First-principles data

- amorphous Ga-Zn oxide (Ga:Zn = 5:1), Ga atom (bonded to 4 O; 3.55 Å from the defect) at interstitial H (charge -1; as H on metal; nearest metals Ga at 1.7 Å, Zn at 1.7 Å, Ga at 3.0 Å, Ga at 3.1 Å and Ga at 3.2 Å): r²SCAN (remark: such values missed their lab check; a learned potential made the glass; usually not the lowest form at this charge; includes a lasting rearrangement of the glass) nuclear quadrupole coupling constant C_Q of ⁷¹Ga -17.1 MHz, quadrupole asymmetry parameter η 0.41
- rhombohedral InGaZnO4 (R3m) with Tl substituting for 11.1% of the Zn (1.4×10²¹ dopants per cm³), crystal with Ga and Zn in separate layers, periodic array of neutral dopants, at the undoped r2SCAN lattice, no spin-orbit coupling: TASK on r2SCAN geometries (remark: not checked against measurements; its carriers are neither clearly free nor bound; the conduction band edge is ill-defined) doping-induced conduction band edge shift ΔEc for the lowest split level (majority spin) -0.520 eV, percentage spectral weight in the lowest-lying majority-spin level of the split conduction band bottom 78 %, 2nd-lowest majority-spin CBM sublevel shift (doped minus undoped) 1.123 eV, second-lowest split CB-edge level spectral weight, majority spin 21 %
- V monomer on bare RuAl(110): rev-vdW-DF2 (remark: functionals disagree on its spin) distance to the closest Ru atom at the energetically most favorable site 2.18 Å, vertical adatom height in the most favourable adsorption site, referenced to the clean surface's outermost atom 1.57 Å, net atomic charge from Bader analysis at the most stable site 0.36 e, Hirshfeld spin moment (absolute value) of the adsorbed atom at its global-minimum adsorption site 0.00 μ_B
- protonolysis reaction MoCl5 + CH3C(O)OH → Mo(CH3C(O)O)Cl4 + HCl in the gas phase: PW6B95-D3(BJ)//ωB97X-D3(BJ) (ωB97X-V for some structures) (remark: the same calculation in ωB97M-V missed its lab check on transition metals' reaction enthalpies) ΔH of reaction at 298 K -22.2 kJ/mol